DFT results

amorphous In-Ga-Zn oxide (In:Ga:Zn = 4:2:3), O atom (bonded to 1 In, 1 Ga and 1 Zn; 3.04 Å from the defect) at an O vacancy (charge +2; the missing O was bonded to 3 In and 1 Ga; nearest metals In at 2.0 Å, In at 2.4 Å, In at 2.7 Å, Ga at 2.9 Å and In at 3.2 Å); r²SCAN (remark: such values missed their lab check; a learned potential made the glass); ¹⁷O quadrupole coupling constant (C_Q) 7.24 MHz; η (EFG) 0.35
a rearranged form of amorphous Si3N4 with NH2 and NH, after replacing 2.6 NH2 per nm² by Br, 1.16 nm² cell; HSE06//r2SCAN+rVV10 (remark: one patch of a glass that a learned potential made); valence band maximum of the slab's upper half relative to vacuum -6.63 eV; E_CBM − E_vac for the slab's top half -1.20 eV
wet-etch step in which aqueous HF2⁻ breaks the Si-O bond of the SiO2 cluster model Si(OH)F2-OSiH3, 6 extra explicit H2O, [etchant] = 1 M, associative pathway; r2SCAN-D4/SMD//B3LYP-D4 (remark: this method missed its lab check; the change with temperature is unreliable); decadic logarithm of the Eyring–Polanyi rate per bond in s⁻¹ at 80 °C with etchant at 1 mol dm⁻³ 7.7
H atom transfer from adsorbed SiH2CH2CHCH2 to the Si-terminated CoSi2(111) surface, leaving SiHCH2CHCH2*; r2SCAN+rVV10//rev-vdW-DF2 (remark: not checked against measurements); reaction energy relative to isolated adsorbed species, without coadsorbate interactions -0.30 eV